First-principles data

formula & system & functional & remark & result \\
\hline
InGaZnO4 in the amorphous phase & metal with a share of the trapped electrons at interstitial H (charge -1; with two electrons trapped on metals) & HSE06 ΔSCF on r2SCAN geometries & not checked against measurements; a learned potential made the glass; some sites may ionize in a larger cell; some sites include a lasting rearrangement of the glass; most sites are probably less stable than at charge +1 & site-to-site variation (1σ) in the Ga 2p core-level shift across the 18 sites where the atom in question is Ga 0.26 eV \\
amorphous Ga-Zn oxide (Ga:Zn = 2:1) & metal with a share of the trapped electrons at an O vacancy holding one H (charge -1; with two electrons trapped on metals) & HSE06 ΔSCF on r2SCAN geometries & not checked against measurements; a learned potential made the glass; some sites include a lasting rearrangement of the glass; most sites are probably less stable than at charge +1 & site-to-site variation (1σ) in the Ga 2p core-level shift across the 11 sites where the atom in question is Ga 0.19 eV \\
indium gallium oxide (amorphous, 1 In per 1 Ga) & nearest metal to an H on metal at interstitial H (charge -1) & r2SCAN ΔSCF & not checked against measurements; a learned potential made the glass; some sites include a lasting rearrangement of the glass; most sites probably have a lower form & site-to-site variation (1σ) in the Ga 2p core-level shift across the 10 sites where the atom in question is Ga 0.18 eV; site-to-site variation (1σ) in the In 3d core-level shift across the 6 sites where the atom in question is In 0.34 eV \\
amorphous oxide with a metal composition of In:Ga:Zn = 1:2:1 & metal with a share of the trapped electrons at an O vacancy holding one H (charge -1; with two electrons trapped on metals) & HSE06 ΔSCF on r2SCAN geometries & not checked against measurements; a learned potential made the glass; some sites may ionize in a larger cell; some sites aren't minima in HSE06; some sites include a lasting rearrangement of the glass; most sites are probably less stable than at charge +1 & site-to-site variation (1σ) in the Ga 2p core-level shift across the 8 sites where the atom in question is Ga 0.27 eV; site-to-site variation (1σ) in the In 3d core-level shift across the 11 sites where the atom in question is In 0.19 eV \\
amorphous oxide with a metal composition of In:Ga:Zn = 1:4:1 & metal atom (of those within 4 Å) whose 1s level changes most at interstitial H (charge +1) & HSE06 ΔSCF on r2SCAN geometries & not checked against measurements; a learned potential made the glass; some sites include a lasting rearrangement of the glass & site-to-site variation (1σ) in the Ga 2p core-level shift across the 7 sites where the atom in question is Ga 0.20 eV \\
Ga2O3 in the amorphous phase & metal with a share of the trapped electrons at an O vacancy holding one H (charge -1; with two electrons trapped on metals) & LAK ΔSCF on r2SCAN geometries & not checked against measurements; a learned potential made the glass; some sites include a lasting rearrangement of the glass; most sites are probably less stable than at charge +1 & site-to-site variation (1σ) in the Ga 2p core-level shift across the 22 sites where the atom in question is Ga 0.31 eV \\
gallium zinc oxide (amorphous, 1 Ga per 1 Zn) & metal with a share of the trapped electrons at an O vacancy holding one H (charge -1; with two electrons trapped on metals) & HSE06 ΔSCF on r2SCAN geometries & not checked against measurements; a learned potential made the glass; most sites are probably less stable than at charge +1 & site-to-site variation (1σ) in the Ga 2p core-level shift across the 8 sites where the atom in question is Ga 0.31 eV; site-to-site variation (1σ) in the Zn 2p core-level shift across the 4 sites where the atom in question is Zn 0.39 eV \\
amorphous oxide with a metal composition of In:Ga:Zn = 3:1:2 & nearest metal to an H on metal at interstitial H (charge -1) & HSE06 ΔSCF on r2SCAN geometries & not checked against measurements; a learned potential made the glass; some sites aren't minima in HSE06; some sites include a lasting rearrangement of the glass; most sites probably have a lower form & site-to-site variation (1σ) in the Ga 2p core-level shift across the 4 sites where the atom in question is Ga 0.25 eV; site-to-site variation (1σ) in the Zn 2p core-level shift across the 10 sites where the atom in question is Zn 0.27 eV \\
amorphous oxide with a metal composition of In:Ga:Zn = 1:3:2 & nearest metal to an H on metal at an O vacancy holding two H (charge +2) & LAK ΔSCF on r2SCAN geometries & not checked against measurements; a learned potential made the glass; some sites include a lasting rearrangement of the glass & site-to-site variation (1σ) in the Ga 2p core-level shift across the 6 sites where the atom in question is Ga 0.48 eV \\
amorphous oxide with a metal composition of In:Ga:Zn = 1:3:6 & nearest metal to an H on metal at an O vacancy holding two H (charge +2) & r2SCAN ΔSCF & not checked against measurements; a learned potential made the glass; some sites aren't minima in HSE06; some sites include a lasting rearrangement of the glass & site-to-site variation (1σ) in the Ga 2p core-level shift across the 4 sites where the atom in question is Ga 0.22 eV \\
amorphous oxide with a metal composition of In:Ga:Zn = 2:1:1 & nearest metal to an H on metal at interstitial H (charge -1) & LAK ΔSCF on r2SCAN geometries & not checked against measurements; a learned potential made the glass; some sites include a lasting rearrangement of the glass; most sites probably have a lower form & site-to-site variation (1σ) in the Ga 2p core-level shift across the 7 sites where the atom in question is Ga 0.21 eV; site-to-site variation (1σ) in the In 3d core-level shift across the 10 sites where the atom in question is In 0.25 eV; site-to-site variation (1σ) in the Zn 2p core-level shift across the 10 sites where the atom in question is Zn 0.23 eV \\